DFT results

HSE06 predicts that a V_N–F pair near the Al₂O₃/GaN(0001) heterointerface (6.2 Å into the GaN from interface 2, the N face, (000-1), of GaN against Al2O3) (remark: one site in one model; not checked against measurements) has a F passivation (binding) energy vs. interstitial F at 5.1 Å depth in GaN, EF − E_VBM = 0 in GaN, positive if bound of 5.50 eV, a binding energy (bound if positive) versus interstitial F at a depth of 5.1 Å in GaN, Fermi energy at mid-gap of GaN of 4.68 eV and a F trapping energy relative to the F interstitial 5.1 Å into GaN (positive = bound), EF = EC of GaN of 2.33 eV.